Simulation summary

PBEsol+DMFT predicts that a neutral Cr antisite on the Pt site (next to 4 Cr and 8 Pt) in AuPt6Cr (#123) (calculated in a cell of 32 atoms) has a largest local d moment surviving at long times in the paramagnet of 3.162 μB and a largest instantaneous d-electron local moment of 3.483 μB.

PBEsol+DMFT gives SrNi4O8 (R-3m) a largest local d moment surviving at long times in the paramagnet of 1.678 μB and a largest instantaneous d-electron local moment of 1.774 μB.

PBEsol+DMFT predicts that the (110) SnFeMn2 surface (#216) (8.4 Å thick film) has a largest local d moment surviving at long times in the paramagnet of 3.885 μB and a largest instantaneous d-electron local moment of 3.963 μB.

PBEsol+DMFT predicts that a Mn substitutional on Mg in CaTi2O4-type magnesium aluminium oxide (site fraction 1/6) has a largest local d moment surviving at long times in the paramagnet of 4.834 μB and a largest instantaneous d-electron local moment of 4.850 μB.

PBEsol+DMFT predicts that a (100) film of Pt3Ni (about 8 Å thick) has a largest local d moment surviving at long times in the paramagnet of 0.593 μB, a largest instantaneous d-electron local moment of 1.062 μB and a m*/m_band of 1.568.

PBEsol+DMFT predicts that a Cd substitutional on Co in Heusler AlCo2Nb (25% Cd doping) has a largest local d moment surviving at long times in the paramagnet of 0.743 μB and a largest instantaneous d-electron local moment of 1.739 μB.

PBEsol+DMFT predicts that a Ga substitutional on Ni in NiNb3Se6 (#182) (site fraction 1/4) (remark: not the ground state) has a largest local d moment surviving at long times in the paramagnet of 0.589 μB and a largest instantaneous d-electron local moment of 1.714 μB.

PBEsol+DMFT gives a neutral vanadium antisite on the Te site (site 2 of 4) in VMo2WTe8 (#25) (calculated in a cell of 24 atoms) a largest local d moment surviving at long times in the paramagnet of 1.064 μB and a largest instantaneous d-electron local moment of 2.073 μB.

PBEsol+DMFT gives P substituting for C (9-fold site) in TiCrC (P-62m) (1 in 9) a largest local d moment surviving at long times in the paramagnet of 0.617 μB and a largest instantaneous d-electron local moment of 1.998 μB.

PBEsol+DMFT gives the (0001) face of elemental iron (Fe) (#166) (3.9 Å thick film) a largest local d moment surviving at long times in the paramagnet of 0.789 μB, a largest instantaneous d-electron local moment of 2.019 μB and a m*/m_band of 2.044.

PBEsol+DMFT gives the (010) Al4TaTi surface (#63) (6.1 Å thick film) a largest local d moment surviving at long times in the paramagnet of 0.270 μB, a largest instantaneous d-electron local moment of 1.690 μB and a m*/m_band of 1.133.

PBEsol+DMFT gives Mn4Co8Sn3Pb (Pm-3m) a largest local d moment surviving at long times in the paramagnet of 3.548 μB and a largest instantaneous d-electron local moment of 3.696 μB.

PBEsol+DMFT predicts that a neutral Mn vacancy defect in Ga4Co2Mn (#123) (calculated in a cell of 28 atoms) has a largest local d moment surviving at long times in the paramagnet of 2.404 μB and a largest instantaneous d-electron local moment of 2.873 μB.

PBEsol+DMFT predicts that a Ru substitutional on Ti in rhombohedral barium titanium oxide (site fraction 1/9) has a largest local d moment surviving at long times in the paramagnet of 1.652 μB and a largest instantaneous d-electron local moment of 2.035 μB.

PBEsol+DMFT gives a neutral Ag-on-Al antisite (next to 8 Al and 4 Ti) in TiAgCuAl9 (P4mm) (24-atom cell) a largest local d moment surviving at long times in the paramagnet of 0.198 μB and a largest instantaneous d-electron local moment of 1.680 μB.

PBEsol+DMFT gives the (100) surface of WFeIr2 (I4/mmm) (5.7 Å film) a largest local d moment surviving at long times in the paramagnet of 2.460 μB and a largest instantaneous d-electron local moment of 2.706 μB.

PBEsol+DMFT predicts that Pt6Fe2V (#69) has a largest local d moment surviving at long times in the paramagnet of 2.366 μB and a largest instantaneous d-electron local moment of 2.691 μB.

PBEsol+DMFT predicts that Ga2Co3Y (#191) has a largest local d moment surviving at long times in the paramagnet of 0.737 μB and a largest instantaneous d-electron local moment of 1.570 μB.

PBEsol+DMFT gives a neutral Cr-on-Sb antisite in CrSb3S8 (R-3m) (24-atom cell) a largest local d moment surviving at long times in the paramagnet of 3.078 μB and a largest instantaneous d-electron local moment of 3.321 μB.

PBEsol+DMFT predicts that Ti2NbHfO8 (#25) has a largest local d moment surviving at long times in the paramagnet of 0.122 μB and a largest instantaneous d-electron local moment of 1.390 μB.

PBEsol+DMFT gives Co4AsSb3 (Pmm2) a largest local d moment surviving at long times in the paramagnet of 0.162 μB and a largest instantaneous d-electron local moment of 1.371 μB.

PBEsol+DMFT gives RhCoMo6 (#200) a largest local d moment surviving at long times in the paramagnet of 0.634 μB, a largest instantaneous d-electron local moment of 1.774 μB and a m*/m_band of 1.349.

PBEsol+DMFT predicts that a (0001) film of Fe2Co2Ge (about 12 Å thick (on the ordered crystal's own axes), with Ru for the outermost Fe) has a largest local d moment surviving at long times in the paramagnet of 2.126 μB and a largest instantaneous d-electron local moment of 2.492 μB.

PBEsol+DMFT gives YRu4P2 (P42/mnm) a largest local d moment surviving at long times in the paramagnet of 0.106 μB and a largest instantaneous d-electron local moment of 1.516 μB.